Calculated properties

Calculations on a Pd atom occupying a Mg lattice site in magnesium tetraboride (MgB4) [No. 62] (1 of 8 replaced) with SCAN (remark: doubtful: it includes the strain energy of another functional's geometry) yield a substitution energy of 1.98 eV.
With DFT-r2SCAN, we obtain for Hf2Ni3CuAl2 (11-20) [No. 156] (film 4.1 angstroms in thickness) a work function of 4.38 eV.
With PBEsol+DMFT, we obtain for K2VCl3F (010) [No. 71] (film 12.2 angstroms in thickness) (remark: not the ground state) a largest lasting moment of a d shell in the paramagnet of 2.969 μB and a largest instantaneous moment of a d shell of 3.021 μB.
With DFT-PBEsol, we obtain for TlHfSe2Cl (100) [No. 11] (film 8.2 angstroms in thickness) a calculated smallest direct gap of 1.380 eV.
Calculations on a neutral Ga vacancy (4-fold site) in BaPtGa3 [I4mm] (25-atom cell, from the pure elements) with optB88-vdW (remark: doubtful: it includes the strain energy of another functional's geometry) yield a formation energy of 1.26 eV.
With PBEsol+DMFT, we obtain for TaFePt2 (100) [No. 139] (film 3.8 angstroms in thickness) a largest lasting moment of a d shell in the paramagnet of 2.211 μB and a largest instantaneous moment of a d shell of 2.569 μB.
Calculations on a neutral Y interstitial in Y4SnBi2 [No. 122] (supercell size: 28 atoms) with DFT-r2SCAN yield a largest shift of a host atom of 0.350 Å.
Calculations on Zn2In2O5 (11-20) [No. 160] (film 5.2 angstroms in thickness) with DFT-HSE06 yield a calculated smallest direct gap of 2.261 eV.
With MS2, we obtain for Cd2SnSe3S [No. 8] (remark: doubtful: it includes the strain energy of another functional's geometry) an energy of mixing from Cd2SnSe4 and Cd2SnS4 in the I-42m structure of 1.658 meV/atom.
Calculations on an Er atom occupying a Ba lattice site (site 1 of 2) in Ba2WO5 [No. 62] (1 of 8 replaced) with DFT-PBEsol (remark: doubtful) yield a net spin moment of the cell of 2.5 μB and a largest spin moment on one atom of 2.468 μB.
Calculations on Hf2VN3 [No. 164] with DFT-PBEsol (remark: doubtful) yield a lowest optical phonon at the zone centre (negative if imaginary) of 110.4 cm⁻¹.
With MS-B86bl, we obtain for CaMnF6 [No. 225] (remark: doubtful) a hole mass (harmonic mean over directions) of 5.830 m_e.